We ran r²SCAN on a Br-on-I substitution (Br_I) in Ag1 I2 Rb1 (I-4m2) (1-in-18 replacement) and found that its computed widest gap near the Fermi level is 2.744 eV and its computed gap between filled and empty levels is 2.744 eV. When a neutral Pt interstitial (Pt_i) in Cs2 H4 Pt1 (P42/mnm) (supercell of 28 atoms) is calculated with HSE06, the computed widest gap near the Fermi level is 3.049 eV and the computed gap between filled and empty levels is 3.049 eV. When a neutral Al antisite on the P site (Al_P) (next to 4 Al) in Al3 As2 Ga1 P2 (P3m1) (supercell of 32 atoms) is calculated with WC, the computed widest gap near the Fermi level is 0.327 eV and the computed gap between filled and empty levels is 0.000 eV. We ran r²SCAN+rVV10 on orthorhombic Cd2SnO4 and found that its computed widest gap near the Fermi level is 1.087 eV and its computed gap between filled and empty levels is 1.087 eV.